- monoclinic GeO2N (Pm): r2SCAN+rVV10 and r2SCAN strongest infrared line 824 cm-1, strongest infrared line's intensity 367 km/mol, total infrared intensity 1509 km/mol, highest polar longitudinal frequency 2409 cm-1
- monoclinic Zn2Ti3O8 (C2/m): r²SCAN strongest infrared line 204 cm-1, strongest infrared line's intensity 4789 km/mol, total infrared intensity 17163 km/mol, highest polar longitudinal frequency 751 cm-1
- Tm2CdS4 thiospinel: r²SCAN strongest infrared line 190 cm-1, strongest infrared line's intensity 1934 km/mol, total infrared intensity 2918 km/mol, highest polar longitudinal frequency 327 cm-1
- FePdF6 (R-3): r2SCAN+U and HSE06 strongest infrared line 504 cm-1, strongest infrared line's intensity 1525 km/mol, total infrared intensity 3372 km/mol, highest polar longitudinal frequency 646 cm-1